First-principles data

crystal, system, functional, remark, result
clean TiN(100), "Mo(CO)6 adsorbed on a full inhibitor layer of iodoethane (bound by EtI → C2H5* + I*; 1.7 per nm²), supercell area of 1.78 nm²", transition-state theory on r2SCAN+rVV10, not checked against measurements; its electronic state is in doubt; with estimated vibrations, Arrhenius E_des for intact molecular desorption at 250 °C 1.40 eV; log10 of the prefactor of molecular desorption in s⁻¹ at 250 °C 18.9; log10 of the molecular desorption rate constant in s⁻¹ at 150 °C 2.2; log10 of the molecular desorption rate constant in s⁻¹ at 250 °C 5.4; log10 of the molecular desorption rate constant in s⁻¹ at 350 °C 7.6
"methylated amorphous SiO2 (a model of SiOCH), with 2.8 Si-CH3 and 1.4 OH per nm², carrying the product of O-H* + Ru(EtCp)(NC4H4) → O-Ru(EtCp)* + pyrrole", "H2 adsorbed, 1.45 nm² cell", rev-vdW-DF2//r2SCAN+rVV10, not checked against measurements; one patch of a glass that a learned potential made; the reference surface relaxed to a lower form; the slab may have a lower form, E_ads of the molecule (negative = bound) -0.47 eV